First-principles data

At the PET-OMAD-S (machine-learned potential) level, TaAu3 in Fm-3m shows a cell volume per atom of 17 Å³ per atom.

According to MS2, CdMgSSe in R3m has a cell volume per atom of 26 Å³ per atom.